Calculated properties

gas-phase dissociative electron attachment e⁻ + Zr(OMe)4(NHMe2) → Zr(OMe)3(NHMe2)⁻ + OCH3 by B2GP-PLYP-D3(BJ)//ωB97X-D3(BJ) (remark: not checked against measurements) → thermochemical reaction threshold ΔE(0 K) 4.95 eV
amorphous In-Ga-Zn-O (In:Ga:Zn = 4:1:1), O atom (neighbours Ga at 1.93 Å (which has 4 O), In at 2.11 Å (5 O), In at 2.13 Å (5 O), In at 2.24 Å (6 O)), defect-free, melt-quenched sample 5, broadened by 1 eV, energy scale aligned to the experimental peak of ZnO by LAK with a full core hole on r²SCAN geometries (remark: such values missed their lab check; a learned potential made the glass) → oxygen K-edge XAS onset (0.25 Mb cross-section threshold) 531.70 eV, centroid energy of the O K-edge absorption spectrum between 528 and 548 eV 538.87 eV, O K-edge NEXAFS peak position (1st of 5) 534.1 eV, hν at the 2nd of 5 O K-edge absorption maxima 536.2 eV, photon energy at the 3rd of 5 O K-edge absorption maxima 539.0 eV, position of the 4th of 5 absorption peaks at the O K edge 544.1 eV
the gas-phase reaction MoO2(acac)2 + C6H5OH → MoO2(OC6H5)(acac) + Hacac, second reactant: a molecular model of a phenolic hydroxyl; surface modeled: an oxidised carbon mask, or a resist; Hacac: acetylacetone (enol), acac: acetylacetonate by r²SCAN-D4//ωB97X-D3(BJ) (remark: not checked against measurements) → enthalpy change from reactants to products at 298 K 17.5 kJ/mol
Mg-substituted wurtzite BeO (4.17% cation-site substitution), zero stress, single Be₄₆Mg₂O₄₈ SQS, lowest-energy unconstrained switching path found, 48 f.u. reversed by GGA-PBEsol (remark: not checked against measurements) → activation barrier for ferroelectric switching 50.6 meV per formula unit